Within r²SCAN+rVV10, Zr2N2Te [P63/mmc, no. 194] is found to have a cell volume per atom of 16.6 A^3/atom.

Sr2LaGaS5 [Ccce, no. 68] was studied in r²SCAN, where its cell volume per atom equals 24.3 A^3/atom.

Ba2Al2Te5 [Pc] was studied in r²SCAN, where its cell volume per atom equals 37.2 A^3/atom.

Within r²SCAN, Ti6Ge [C2/c, no. 15] is found to have a cell volume per atom of 16.9 A^3/atom.

CuFeScIrO5 [P3m1, no. 156] was studied in r²SCAN, where its cell volume per atom equals 11.7 A^3/atom.

VMo2O6 [P42/mnm, no. 136] was studied in r²SCAN+U, where its cell volume per atom equals 11.0 A^3/atom.

Zn2Sb2O5 [P21/c, no. 14] (no spin) was studied in r²SCAN+U+rVV10, where its cell volume per atom equals 15.3 A^3/atom.

Within r²SCAN, KSc3In3(NO2)F20 [P-1] is found to have a cell volume per atom of 15.4 A^3/atom.